Computed values

crystal	space group	system	functional	remark	result
dilithium manganese silicate	Fmm2, No. 42	neutral Si on the Mn site, 32-atom cell	rSCAN	-	total magnetization of the cell 5 μ_B; largest atomic spin magnetic moment 4.465 μ_B
(111) Ga3Li surface	Pm-3m, No. 221	4.6 Å film	PBEsol	-	E_surf 0.60 J m⁻²
ordered Si2Sn0.5Ge0.5C	Pm, No. 6	As substitutional on Ge, 1 in 4	PBE	-	a-axis lattice constant 5.111 angstrom; unit cell dimension b 3.689 angstrom; unit cell dimension c 7.264 angstrom; avg. dopant–NN distance (3 neighbors) 2.192 angstrom; volume change per atom 0.598 %
MnP-type WP	Pnma	-	PBEsol	doubtful: it includes the strain energy of another functional's geometry	E_form -0.45 eV/atom
CGeSi2	P-4m2, No. 115	-	PBEsol	doubtful: the cell and its end members may not have kept one structure	mixing energy relative to SiGe and SiC in the F-43m structure 409.4 meV/atom
IrO5W	Pm, No. 6	-	PBE	-	a-axis lattice constant 3.958 angstrom; unit cell dimension b 3.803 angstrom; unit cell dimension c 6.543 angstrom; density 8.068 g/cm³; ⟨dNN⟩ 1.907 angstrom; mean nearest-neighbour (NN) distance of iridium for a coordination number of 6 1.985 angstrom
(11-20) titanium monoaluminide surface	P-6m2, No. 187	10.0 Å film	PBE	doubtful: it includes the strain energy of another functional's geometry	E_surf 1.46 J m⁻²
plumbous bromide	Pnma, No. 62	two-dimensional (2D) nanosheet, 1 layer	rev-vdW-DF2	-	ionization energy 7.20 eV
ordered WS1.5Se0.5	Pm, No. 6	two-dimensional (2D) nanosheet, 3 layers	HSE06@PBE	-	calculated direct band gap 2.044 eV
Ga5InN6	Cm, No. 8	O substitutional on N (site 1 of 6), 1 in 18	PBE+D3	doubtful: it includes the strain energy of another functional's geometry	substitutional energy -1.48 eV
(001) CrB-type calcium monosilicide surface	-	5.8 Å film	LDA	-	calculated electronic band gap 0.00 eV
ordered SnS1.5Se0.5	Cm, No. 8	two-dimensional (2D) nanosheet, 1 layer	PBEsol+D3(BJ)	-	calculated direct band gap 1.080 eV
AgP4Sn2Tl	C2, No. 5	-	PBEsol	-	volume 24.9 Å3/atom
ordered Si0.25Ge0.75	P-4m2, No. 115	-	AM05	-	highest Gamma-point phonon wavenumber of the calculated cell 394.0 1/cm; ΔE_mix vs. Fd-3m Ge and Fd-3m Si 13.24 meV/atom
Ag4CoCu8Ni3	P3m1, No. 156	-	r²SCAN	-	DOS near EF (about ±0.4 eV) 0.563 states/eV per atom; spin polarization near EF -38.60 %; largest atomic spin magnetic moment 2.041 μ_B; mixing energy relative to CoAgCu2 and NiAgCu2 in the P3m1 structure -2.104 meV/atom
sodium sulfhydrate	-	(100)-oriented film, about 11 Å thick (on the ordered crystal's own axes), with Li for the outermost Na	HSE06@PBE	-	ionization energy 6.50 eV